DFT results

PBE0-D3(BJ)//ωB97X-D3(BJ) run on process e⁻ + PtBr(CO)₂ → PtBr(CO)⁻ + CO (DEA, gas phase) (remark: not checked against measurements) finished: thermochemical threshold energy at 0 K = -2.30 eV
PBE0-D3(BJ)//ωB97X-D3(BJ) run on gas-phase dissociative electron attachment e⁻ + Ru(chd)(CO)2 → Ru(CO)2⁻ + chd, chd: 1,3-cyclohexadiene (remark: not checked against measurements) finished: thermochemical threshold energy at 0 K = 1.37 eV
CCSD(T)//ωB97X-D3(BJ) run on dissociative electron capture by gaseous MoF₂(OH) to give MoF(OH)⁻ and atomic fluorine (remark: not checked against measurements; a ground state's spin is unsure) finished: thermochemical threshold energy at 0 K = 4.47 eV
CCSD(T)//ωB97X-D3(BJ) run on ion-pair process e⁻ + AgCl(CO) → [AgCl]⁻ + [CO]⁺ + e⁻ (gas phase) (remark: not checked against measurements) finished: thermochemical threshold energy at 0 K = 13.57 eV